First-principles data

orthorhombic Sc6Cu5Si (Cmmm, #65) by r2SCAN -> mean atomic volume 17.1 Å^3/atom